Computed values

Within r2SCAN+rVV10 shifted to the HSE06 gap, hexagonal Cl4H2LaY (space group No. 187) is found to have a refractive index at long wavelengths of 1.93, an electronic permittivity of 3.71, a refractive index at 589 nm of 1.97, a birefringence at long wavelengths of 0.123, a birefringence at 589 nm of 0.137 and a Abbe number of 32. triclinic GaNpU (space group No. 2) was studied in r²SCAN, where its plasma frequency equals 2.00 eV, its rms Fermi velocity equals 1.61 ×10⁵ m/s, its resistivity times mean free path equals 21.7 ×10⁻¹⁶ Ω m², its lowest plasma frequency equals 1.59 eV, its highest plasma frequency equals 2.39 eV and its resistivity times mean free path along best axis equals 16.1 ×10⁻¹⁶ Ω m².